Computed values

r²SCAN+rVV10 run on stibnite Sb2S3 in Pnma, F on S's site, on the 4c site with 3 Sb neighbours at a mean 2.75 Å finished: Bader charge of the F atom (defect charge +1) = -0.77 e, Bader charge of the F atom (defect charge -1) = -0.79 e